Simulation summary

| Compound | System | Method | Remark | ΔG of reaction (25 °C) [kJ mol⁻¹] |
|---|---|---|---|---|
| SiF3(N(SiH3)2) + NH2OH → SiF3(ONH2) + SiH3(NHSiH3) (in water) | undissociated species, c = 1 mol/L, pure H2O as implicit solvent only | r2SCAN-D4/SMD//B3LYP-D4 | checked against only a few measurements | -24.9 |
| reaction CH3COOH + Hf(OH)3(OHf(OH)3) → Hf(OH)3(OC(O)(CH3)) + Hf(OH)4 in aqueous solution | undissociated species, c = 1 mol/L, pure H2O as implicit solvent only | ωB97M-V/C-PCM//B3LYP-D4 | checked against only a few measurements | 8.2 |
| solution-phase reaction H2O + GeCl(OH)3 → HCl + Ge(OH)4 (solvent: water) | undissociated species, c = 1 mol/L, pure H2O as implicit solvent only | LC-ωPBE-D3(BJ)/SMD//B3LYP-D4 | checked against only a few measurements | 24.9 |
| conversion of Zn(OH)(OSn(OH)3)(H2O)2 into Zn(OH)(OOH)(H2O)2 and Sn(OH)4 by reaction with H2O2 in water | undissociated species, c = 1 mol/L, pure H2O as implicit solvent only | ωB97M-V/C-PCM//B3LYP-D4 | checked against only a few measurements | 10.0 |